DFT results

DFT-r2SCAN run on Fr₂NaAlH₆ (Fm-3m) finished: V_zz(Fr) = 0.00 ×10²¹ V/m², V_zz(Na) = 0.00 ×10²¹ V/m², V_zz(Al) = 0.00 ×10²¹ V/m², V_zz(H) = 0.52 ×10²¹ V/m², quadrupole asymmetry parameter for hydrogen = 0.00, absolute value of the nuclear quadrupole coupling constant of hydrogen = 0.036 MHz
DFT-r2SCAN run on LaNiPt₄ (P6/mmm) finished: volume = 18 Å³/atom
r2SCAN+U run on Pb₂BiFeO₆ (C2/m) finished: 6s orbital population per Pb atom (occupied states) = 1.9, centre of gravity of the occupied Pb 6s states with respect to the top of the valence band = -5.57 eV, 6p orbital population per Pb atom (occupied states) = 0.9, centre of gravity of the occupied Pb 6p states with respect to the top of the valence band = -3.01 eV, 6s orbital population per Bi atom (occupied states) = 1.0, centre of gravity of the occupied Bi 6s states with respect to the top of the valence band = -9.43 eV
DFT-r2SCAN run on La₆CmO₁₂ (R-3) finished: average Bader charge of La = 2.14 e, average Bader charge of Cm = 2.40 e, average Bader charge of O = -1.27 e